Compound & Case & Method & Net spin on the atom (in its Voronoi cell) [electrons] & Net s spin on the atom (in its PAW sphere) [electrons] & Net p spin on the atom (in its PAW sphere) [electrons] & Net d spin on the atom (in its PAW sphere) [electrons] \\
\hline
elemental silicon (Si) & substitutional Zn dopant, charge -1, spin 1/2, about Cs symmetry, nucleus: Si with 4 Si at 2.35 to 2.36 Å, 3.8 Å from the atom with the most spin & HSE & 0.030 & 0.002 & 0.013 & 0.001 \\